Calculated properties

r2SCAN predicts that Au3Cu2In in P-6m2 has a shear modulus (Hill average) of 16.61 GPa, a Young's modulus (Hill average) of 47.72 GPa, an elastic constant C11 of 133.0 GPa, an elastic constant C12 of 123.7 GPa, an elastic constant C13 of 105.2 GPa and an elastic constant C33 of 192.8 GPa.